DFT results

wurtzite AlN, vacant aluminum site next to calcium on the aluminum site, net spin 1 μB at charge -1 and 2 μB at charge -2, in a metastable form at charge -2 | DD-r2SCAN (remark: the pair isn't bound at some charges) | charge-state transition level (-2/-1) referenced to the VBM: 4.65 eV | charge-state transition level (-2/-1) under the CBM: 2.00 eV
amorphous In-Ga-Zn-O (In:Ga:Zn = 1:3:2), O atom (neighbours Ga at 1.83 Å (which has 4 O), Ga at 1.83 Å (4 O), Zn at 1.92 Å (4 O)), defect-free, quenched sample 8, 1 eV broadening, energy scale calibrated to ZnO's measured peak | r2SCAN with a full core hole (remark: such values missed their lab check; a learned potential made the glass) | photon energy at which the O K-edge absorption cross section first reaches 0.25 Mb: 533.02 eV | normalized first moment of the O K-edge XAS spectrum over 528–548 eV: 538.65 eV | oxygen K-edge absorption peak energy (1st of 2 peaks): 537.0 eV | energy of the 2nd of 2 peaks in the O K-edge XANES: 545.2 eV
surface reaction CH$_3$F_ads → CH$_3$_ads + F_ads on single-crystal Ir(100) | optB88-vdW//rev-vdW-DF2 (remark: not checked against measurements) | Δ$_r$E for separately adsorbed species: -0.71 eV
CH$_3$CH$_2$OH* → CH$_3$CH$_2$O* + H* on Mo(110) precovered with 4.5 N(CH$_3$)$_2$/nm², 1.12 nm² cell | harmonic transition-state theory on rev-vdW-DF2 (remark: this method missed its lab check on clean surfaces' barriers; the layer rearranges into a higher form than its reference, and a lower one may exist; any barrier to entering the layer is left out) | log10(reaction probability per collision from the gas) at 300 °C, site blocking by the layer ignored: -2.2